Computed values

DFT-PBEsol run on α-cristobalite SiO2(101) with 4.9 single silanols per nm², band of the Si-O stretch of OH bonded to Si (mixed with the bend of OH bonded to Si; motion of the slab's own bonds; 5 modes per cell) at the reacting site before the step O-H* + Hf(NEtMe)4 → O-Hf(NEtMe)3* + HNEtMe, 1.6 nm² cell (remark: not checked against measurements) finished: per-cell infrared absorption intensity for light polarized normal to the surface = 300 km/mol